Computed values

H_i in the interfacial region of SiO<sub>2</sub> on Si(110), depth 7.7 Å in Si (interface 1), bonded to 2 Si in charge state +1 and to 1 Si in charge state -1 by HISS (remark: one site in one model; the same calculation in HSE06 missed its lab check) -> +1/-1 CTL with respect to the VBM of Si 1.07 eV
H_i in the interfacial region of Si<sub>4</sub>O<sub>5</sub>N<sub>2</sub> on Si(001), depth 1.3 Å in Si (interface 1), bonded to 1 Si in charge state +1 and to 1 Si in charge state -1 by HSE (remark: one site in one model; one charge is only metastable; includes a wider rearrangement of the stack; a lower state of another sort isn't counted; not converged with the cell's size; its depth differs with its charge; this method missed its lab check) -> 0/-1 CTL with respect to the VBM of Si -0.23 eV, (0/-1) charge transition level below the CBM of Si 1.35 eV, 0/-1 trap level above the valence band edge of amorphous Si<sub>4</sub>O<sub>5</sub>N<sub>2</sub> 2.27 eV, trap level (0/-1) below E<sub>C</sub> of a-Si<sub>4</sub>O<sub>5</sub>N<sub>2</sub> 3.73 eV
interstitial hydrogen near the interfaces of a HfO<sub>2</sub>/SiO<sub>2</sub> bilayer dielectric on Si(001), interface 1 (upper (001) face of Si, against SiO<sub>2</sub>), 0.7 Å deep in Si, 2 bonded Si neighbours when charged +1, 1 when charged -1 by HSE (remark: one site in one model; a metastable level; this method missed its lab check) -> 0/-1 CTL with respect to the VBM of Si 0.91 eV, (0/-1) charge transition level below the CBM of Si 0.21 eV, 0/-1 trap level above the valence band edge of amorphous SiO<sub>2</sub> 4.87 eV, trap level (0/-1) below E<sub>C</sub> of a-SiO<sub>2</sub> 2.60 eV, 0/-1 trap level above the valence band edge of amorphous HfO<sub>2</sub> 4.11 eV, trap level (0/-1) below E<sub>C</sub> of a-HfO<sub>2</sub> 1.44 eV